First-principles data

r²SCAN gives substitutional F on the O site (site 2 of 3) in WPO₅ [C2/c, no. 15] (on 1 of 20 sublattice sites) a density of states within about 0.4 eV of the Fermi level of 0.426 states/eV per atom. r²SCAN predicts that Sn substituting for In in Mg8Ag2In [Imm2] (1 in 4) has a density of states within about 0.4 eV of the Fermi level of 0.304 states/eV per atom. PBEsol gives a neutral Ca vacancy in Ca-Pd-Zn-Al compound Ca₂PdZn₃Al₄ [P-4m2, no. 115] (cell size N_atoms = 30) (remark: doubtful) a density of states within about 0.4 eV of the Fermi level of 0.477 states/eV per atom. r²SCAN predicts that the Nb-Al compound NbAl₈ [R3m, no. 160] (long dopant–dopant distance) has a density of states within about 0.4 eV of the Fermi level of 0.396 states/eV per atom. PBEsol predicts that substitutional Lu on the Hf site (4-fold site) in Hf₃Si₂ (hafnium silicide) [P4/mbm, no. 127] (on 1 of 24 sublattice sites) has a density of states within about 0.4 eV of the Fermi level of 0.668 states/eV per atom. PBEsol predicts that the Ta-Ru-Ni compound TaRuNi₄ [F-43m, no. 216] has a density of states within about 0.4 eV of the Fermi level of 1.257 states/eV per atom, a spin polarisation near the Fermi level of -10.00 % and a largest spin moment on one atom of 0.293 μB. vdW-DF2 predicts that Cl substituting for Se in NbSn4S8Se2 [P-3m1] (1 in 6) has a density of states within about 0.4 eV of the Fermi level of 0.262 states/eV per atom. v2-sregTM predicts that WHfSi₂C₄ [P3m1, no. 156] has a density of states within about 0.4 eV of the Fermi level of 0.358 states/eV per atom. SOGGA gives a neutral C-on-N antisite (site 2 of 4) in Zr₂Hf₃CN₄ [R3m, no. 160] (cell size N_atoms = 30) a density of states within about 0.4 eV of the Fermi level of 0.259 states/eV per atom. r²SCAN gives Cr₆GaAs (chromium gallium arsenide) [Pm-3, no. 200] a density of states within about 0.4 eV of the Fermi level of 0.725 states/eV per atom. r²SCAN gives CaIr₂Si (calcium iridium silicide) [I4₁/amd, no. 141] a density of states within about 0.4 eV of the Fermi level of 0.439 states/eV per atom. HSE06 predicts that Zr4AuSnC2 [P-6m2] has a density of states within about 0.4 eV of the Fermi level of 0.449 states/eV per atom. LDA gives the Ni-Pt-Ag-Cu compound Ni₂PtAgCu₄ [Pmm2, no. 25] a density of states within about 0.4 eV of the Fermi level of 0.832 states/eV per atom. PBEsol gives substitutional Bi on the Si site in Rh₅Sc₂B₂Si [P4/mbm, no. 127] (on 1 of 4 sublattice sites) a density of states within about 0.4 eV of the Fermi level of 0.266 states/eV per atom. HSE06 predicts that Mn substituting for Co in CoPt7 [Fm-3m] (1 in 4) has a density of states within about 0.4 eV of the Fermi level of 0.581 states/eV per atom, a spin polarisation near the Fermi level of -26.78 %, a net spin moment of the cell of 23.17 μB and a largest spin moment on one atom of 4.394 μB. HSE06 predicts that a neutral Si vacancy in Ir₇Si (iridium silicide) [Fm-3m, no. 225] (cell size N_atoms = 32) (remark: doubtful: the k-mesh, or the interpolation on it, may be too coarse) has a density of states within about 0.4 eV of the Fermi level of 0.571 states/eV per atom.